Calculated properties

c-silicon, Pt$_{Si}$-O$_{i}$ pair, defect charge +1, Cs point symmetry
functional: RPBE at r2SCAN's lattice
mean O–Si distance over 2 neighbors of the defect O atom in a 64-site cell with one k-point: 1.635 angstrom